{"formula": "AgCuGa₂O₄", "sg": "#187", "xc": "r²SCAN", "Pugh's ductility index (B/G)": 3.07, "longitudinal wave velocity [km s⁻¹]": 5.93, "shear wave velocity [km s⁻¹]": 2.82, "average elastic wave velocity vm [km s⁻¹]": 3.18, "T_Debye [K]": 420, "minimum lattice thermal conductivity κ_min [W m-1 K-1]": 1.3}